DFT results

Formula; Symmetry; Case; Method; Strain energy [meV per atom]; avg. in-plane stress (+ = tension) [GPa]
rhombohedral Pb4SnSe2Te3; R3m; (0001) in-plane biaxial strain of -1.5%; GFN1-xTB (tight binding); 3.303; -1.260